First-principles data

gaseous SnH(NH2)2, name: diamidohydridotin by binary-encounter-Bethe (BEB) theory on Hartree-Fock orbitals with an ωB97M-V threshold (remark: this method missed its lab check) => peak total electron-impact ionization cross section 9.56 Å²
monoclinic HfO₂ (P2₁/c), Ta-S pair (Ta_Hf–S_O), in its lowest form at each charge by HSE06 (remark: the supercell may bias an open shell's anisotropy; not checked against measurements) => lowest principal value of the elastic dipole (positive if it expands the crystal) (charge -1, Fermi level at the valence band top) -2.4 eV, middle principal value of the elastic dipole (positive if it expands the crystal) (charge -1, Fermi level at the valence band top) 8.2 eV, highest principal value of the elastic dipole (positive if it expands the crystal) (charge -1, Fermi level at the valence band top) 20.9 eV
bixbyite In₂O₃ (Ia-3), P substituting for O, charge +2, spin 1/2, about C1 symmetry, nucleus: O with 4 In at 2.13 to 2.24 Å, 3.55 Å from the atom with the most spin by PBEsol on HSE06 geometries (remark: this charge is never the stable one) => isotropic ¹⁷O hyperfine coupling a -9.04 MHz, axial ¹⁷O hyperfine coupling b (A∥ = a + 2b) -5.45 MHz, quadrupole coupling eQVzz/h of ¹⁷O 1.47 MHz, net spin on the atom (in its Voronoi cell) 0.038 electrons
near-interfacial N_i defect in a SiO₂/Si₃N₄ stack, 1.2 Å into the amorphous SiO2 from interface 1, bonded to 1 N at charge +3, bonded to 3 Si at charge -3, Fermi level at the VBM of amorphous Si3N4, against N2 molecules by r²SCAN (remark: one site in one model; the defect moves or rebonds away from this site; not checked against measurements) => formation energy (charge 0) 2.75 eV
reaction Ni(tmeda)Cl2* → Ni(CH3N(CH2)CH2CH2N(CH3)CH3)Cl2* + H* on Al/Ni-terminated NiAl(110) precovered with 7.3 CH3 per nm², 1.64 nm² cell, tmeda: tetramethylethylenediamine by RPBE//rev-vdW-DF2 (remark: any barrier to entering the layer is left out; may be bound too weakly, as this method favours another spin; further bonds break past the saddle) => energy of the transition state relative to the gas-phase reactant 2.40 eV
reaction RhF5* → RhF4* + F* on Si-terminated MnP-type RhSi(011) (axes b < a < c) precovered with 7.6 F per nm², 1.58 nm² cell by harmonic transition-state theory on r2SCAN+rVV10//rev-vdW-DF2 (remark: the same calculation in rev-vdW-DF2 missed its lab check on clean surfaces' barriers; the surface itself rearranges; the layer rearranges into a higher form than its reference, and a lower one may exist; an adsorbed state may be short-lived; the search may have missed a lower arrangement of the layer) => log10 of the forward rate constant in s⁻¹ (200 °C) 10.9, log10 of the forward rate constant in s⁻¹ (300 °C) 11.3, log10 of the forward rate constant in s⁻¹ (400 °C) 11.5
α-cristobalite SiO2(101) with 4.9 single silanols per nm², reaction O-SiMe(OMe)2* + H2O → O-SiMe(OH)(OMe)* + MeOH (co-reactant's ligand exchange; following O-H* + SiMe(OMe)3 → O-SiMe(OMe)2* + MeOH; the grafted Si is bonded to one O of the surface), 1.63 nm² cell by transition-state theory on HSE06-D3(BJ)//r2SCAN+rVV10 with a CCSD(T) cluster correction (remark: r2SCAN+rVV10 missed its lab check on barriers; a higher saddle may lie on the way) => log10 of the rate of crossing the barrier in s⁻¹ (from the gas at 1 Torr, per free site, 100 °C) -9.2, log10 of the rate of crossing the barrier in s⁻¹ (from the gas at 1 Torr, per free site, 200 °C) -7.2, log10 of the rate of crossing the barrier in s⁻¹ (from the gas at 1 Torr, per free site, 300 °C) -5.9, log10 of the rate of crossing the barrier in s⁻¹ (from the gas at 1 Torr, per free site, 400 °C) -5.0, log10 of the rate constant of crossing the barrier in s⁻¹ (from the adsorbed state, 100 °C) -6.6, log10 of the rate constant of crossing the barrier in s⁻¹ (from the adsorbed state, 200 °C) -2.9
the reaction SiH3CH3* → CH3* + SiH3* on Ru/Si-terminated CsCl-type RuSi(110) precovered with 8.2 CH3 per nm², 0.97 nm² cell by optB88-vdW//rev-vdW-DF2 (remark: the same calculation in rev-vdW-DF2 missed its lab check on clean surfaces' barriers; the saddle has no imaginary mode on a rigid slab; the surface itself rearranges; the layer rearranges into a higher form than its reference, and a lower one may exist; the saddle is mainly another motion than the bond's breaking) => energy of the transition state relative to the gas-phase reactant 1.91 eV, energy of the transition state less that on the clean surface, both relative to the gas 2.02 eV
4H-SiC, N-Mg pair (N_C–Mg_Si), 4H polytype, charge +1, spin 1, on the hexagonal site of C and the quasi-cubic site of Si, about Cs symmetry, nucleus: Mg with 1 N at 2.04 Å and 3 C at 2.13 to 2.14 Å, part of the defect, 2.13 Å from the atom with the most spin by PBEsol on HSE06 geometries (remark: the isotropic part lacks core polarization) => isotropic ²⁵Mg hyperfine coupling a 2.93 MHz, axial ²⁵Mg hyperfine coupling b (A∥ = a + 2b) 1.21 MHz
bare Ti(0001) surface, ordered monolayer of the thiol C6H6S (R-SH → RS* + ½ H2, R = phenyl), 3.85 molecules per nm², 2 per cell by rev-vdW-DF2 (remark: r2SCAN+rVV10's magnetism here may be an artefact; a ring has leant over, and binds through its carbons; a packing with broken molecules is lower, so the layer may not last; without spin, though the layer may be magnetic) => mean number of bonds to the surface 12 per molecule, mean bond length from the molecule's C to the surface's Ti 2.34 Å, mean bond length from the molecule's S to the surface's Ti 2.49 Å
MgZnSe2 (P-4m2), interstitial Pt, an ordered alloy by DD-RSH-CAM => distance from the Pt atom to its nearest neighbour, Se (charge +2) 2.56 Å, distance from the Pt atom to its nearest neighbour, Se (charge +1) 2.33 Å, distance from the Pt atom to its nearest neighbour, Zn (charge 0) 2.37 Å
O(2×2)/Ru(0001) surface with hcp-site O at 1/4 ML coverage, N atom (bonded to 2 C and Hf, and to Ru of the surface; one of 2 alike) of intact adsorbed Hf(NEtMe)4, coverage 0.57 per nm² by r2SCAN+rVV10 => shortest bond length N-C 1.47 Å, longest bond length N-C 1.48 Å, bond length N-Hf 2.24 Å, bond length N-Ru (to the surface) 2.28 Å, height above the adsorbate-free surface's top heavy atom 1.4 Å
an extra Y atom in amorphous W2C, relaxed from the largest voids, mean over sites by RPBE on r2SCAN geometries (remark: not checked against measurements; a learned potential made the glass) => solution energy (against bulk Y) 0.35 eV
am-InGaZnO₄, Zn atom (bonded to 4 O; 2.47 Å from the defect) at interstitial H (charge -1; as H on metal; nearest metals Zn at 1.6 Å, In at 1.9 Å, Zn at 2.5 Å, Ga at 3.5 Å and Ga at 3.5 Å) by r²SCAN (remark: not checked against measurements; a learned potential made the glass; usually not the lowest form at this charge; without the cell's charged background, about 0.2 eV higher per unit of positive charge; with the core hole its sign may differ) => initial-state Zn 1s binding-energy shift (relative to its element's mean in the defect-free film) 0.07 eV, initial-state Zn 1s binding-energy shift (relative to the same atom without the defect) -0.38 eV
(010) YF₃, reaction Y* + 3 F* + 2 PMe3(g) → Y vacancy + YF3(PMe3)2(g) at a top Y atom (originally bonded to 8 F), 1.66 nm² cell by ωB97M-V//r2SCAN+rVV10 (remark: not checked against measurements) => overall reaction energy per atom removed 4.65 eV
H-terminated Si(100)-(2×1) with one H per dimer atom, reaction Si-H* + MnCp2 → Si-Mn(C5H5)* + CpH (ligand exchange on a hydrogen-ended surface), 1.18 nm² cell by RPBE//r2SCAN+rVV10 (remark: not checked against measurements) => adsorption energy before reaction (negative if bound) -0.37 eV, reaction energy (from the separated reactants to the separated products) 0.14 eV